Computed values

Q: What does r²SCAN+rVV10 give for a surface N atom (bonded to H and Si, and to Hf of the adsorbate; donating an H bond to N; level with the adsorbate-free surface's top heavy atom) beside the adsorbed product of the step N-H* + Hf(NMe2)4 → N-Hf(NMe2)3* + HNMe2 on β-Si3N4(10-10) with 4.5 NH2 and 4.5 NH per nm² (coverage 0.76 per nm²) (remark: the product may have lower forms)?
A: The N–H bond length is 1.01 angstrom, the N–Si bond length is 1.70 angstrom, the interatomic distance of the N-Hf bond (substrate to adsorbate) is 2.13 angstrom and the H···N distance as donor D in D–H···N is 2.28 angstrom.